Computed values

Within PBEsol ΔSCF on r2SCAN+rVV10 geometries, an Al atom (in C3H9AlN; bonded to N, and to O and 2 Ru of the surface) of reacted AlH3(NMe3) (split into C3H11AlN (on O and Ru) and H (on Ru)) on 0.25 ML O(hcp)/Ru(0001)-(2×2) (θ = 0.99 nm⁻²) (remark: not checked against measurements; other products may be lower) is found to have a core-level Al 2p3/2 binding-energy shift (relative to Al bonded to 3 H and N in gaseous AlH3(NMe3), after adding the adsorbate-free surface's work function) of -0.26 eV.
Interstitial tungsten diffusion in hafnium mononitride (HfN) in No. 225 was studied in DFT-r2SCAN, where its Bader charge on W at the saddle point equals 0.06 e, its W magnetic moment at the saddle point equals 0.0 μ_B, its saddle-point relaxation volume equals 29.4 Å^3, its nearest tungsten-nitrogen distance at the transition state equals 2.07 Å and its nearest tungsten-hafnium distance at the transition state equals 2.31 Å.
Within DFT-r2SCAN, ruthenium at an interstitial site in wurtzite gallium(III) nitride (total spin moment of 1 μB in the +1 charge state and 0 μB in the 0 charge state, with a metastable structure in the 0 charge state) (remark: one charge is never the lowest (negative U); one charge would lose its carrier to a band; such barriers missed their lab check, and real ones can be far lower) is found to have a classical electron capture barrier at charge +1 from the configuration coordinate diagram of 0.42 eV.
Within DFT-HSE06, O2 on S's site in free-standing monolayer 1T-ZrS2 (remark: the same atoms are lower as another defect; such values missed their lab check) is found to have a charge-state transition level (0/2-) referenced to the VBM of 2.21 eV, a charge-state transition level (0/2-) under the CBM of -0.15 eV and a charge-state transition energy E(0/-2) on the absolute vacuum scale of -4.90 eV.
A boron-for-gallium substitution in corundum-type gallia was studied in r2SCAN with HSE06 band edges + a polaron self-interaction correction (remark: the host's gap may be too narrow; the carriers probably lie mostly on the host's atoms), where its charge-state transition level (+/0) referenced to the VBM equals 1.41 eV and its donor ionization energy (+/0) equals 3.23 eV.
A substitutional yttrium impurity in elemental silicon-I (charge state -1, off-center Y, free-carrier scattering neglected, defect concentration 1×10²⁰ cm⁻³) was studied in HSE06 (partly with r2SCAN force constants) + T-matrix and Boltzmann transport (remark: the same calculation in r2SCAN missed its lab check on dopants that give free carriers; from a small supercell, whose images affect the defect strongly; rough, as an atom is too loosely held to be harmonic), where its 200 K lattice thermal conductivity equals 53.9 W/(m K), its 400 K lattice thermal conductivity equals 36.8 W/(m K) and its 600 K lattice thermal conductivity equals 29.0 W/(m K).
Within DFT-r2SCAN, indium-doped wurtzite AlN (16.7% of cation sites) (single-domain, fully relaxed Al$_{40}$In$_8$N$_{48}$ supercell, one special quasi-random structure) (remark: the same calculation in r2SCAN+rVV10 missed its lab check) is found to have a d33 piezoelectric coefficient of 4.9 pm/V, a d31 piezoelectric coefficient of -2.2 pm/V, a d15 piezoelectric coefficient of -3.2 pm/V and a film piezoelectric modulus d33,f under substrate clamping, along c of 3.67 pm/V.
Interstitial Na in BN in F-43m (charge +1) was studied in DFT-PBEsol, where its separation between the sodium atom and each of its 4 nearest boron atoms equals 1.78 Å, its Na–B stretching force constant for the 4 nearest B neighbors equals 17.6 eV/Å², its separation between the sodium atom and each of its 6 nearest nitrogen atoms equals 1.90 Å and its Na–N stretching force constant for the 6 nearest N neighbors equals 14.6 eV/Å².
A surface Ti atom (bonded to 5 N, and to C of the adsorbate; 0.1 Å above the adsorbate-free surface's top heavy atom) beside intact adsorbed butanal on clean (100) surface of TiN (θ = 0.86 nm⁻²) was studied in r2SCAN on r2SCAN+rVV10 geometries, where its atoms-in-molecules (AIM) charge on Ti in the ground state equals 1.89 e and its Ti Bader charge (core-hole state, incl. hole charge) equals 1.51 e.
Within harmonic transition-state theory on optB88-vdW//rev-vdW-DF2, the conversion of adsorbed CH$_3$C(CH$_2$)NC and adsorbed oxygen into adsorbed CH$_3$C(CH)NC and adsorbed OH on Ni(111) (remark: the same calculation in rev-vdW-DF2 missed its lab check on barriers) is found to have a 200 °C forward rate constant per site at unit coverages, log10(k/s⁻¹) of 3.3, a 300 °C forward rate constant per site at unit coverages, log10(k/s⁻¹) of 5.1, a 400 °C forward rate constant per site at unit coverages, log10(k/s⁻¹) of 6.4 and a log₁₀(k_−1/s⁻¹), reverse step, per site with θ = 1 for each reacting adsorbate, T = 300 °C of 5.2.
Within r2SCAN molecular dynamics, the O knock-on in aluminium oxide (Al$_2$O$_3$) (α-Al2O3 structure type, 4 coordinating Al atoms, supercell of 190 atoms at 0 K, launched along [-0.23 1 -0.77 0.51] with 39.1 eV of kinetic energy, 55° from the vector to a coordinating atom, O atom 2.6 Å ahead lying 0.7 Å off the recoil line, individual trajectory) is found to have an excess potential energy over the defect-free crystal at t = 2.59 fs of 2.14 eV, an excess potential energy over the defect-free crystal at t = 3.63 fs of 4.15 eV, an excess potential energy over the defect-free crystal at t = 5.78 fs of 9.50 eV, an excess potential energy over the defect-free crystal at t = 8.7 fs of 14.80 eV, an excess potential energy over the defect-free crystal at t = 12.72 fs of 15.57 eV and an excess potential energy over the defect-free crystal at t = 18.25 fs of 19.41 eV.
A C atom (bonded to 3 H and N; one of 8 alike) of intact adsorbed Sn(NMe2)4 on (111) surface of iridium with 25% of its fcc hollows occupied by oxygen in a 2×2 superstructure (θ = 0.98 nm⁻²) was studied in r2SCAN ΔSCF on r2SCAN+rVV10 geometries (remark: its lab check passed, but had no case like this; partly dissociated, with a bond stretched by over 18%), where its E$_B$(C 1s) (E$_F$ = 0, calibrated to one experimental line) equals 284.24 eV.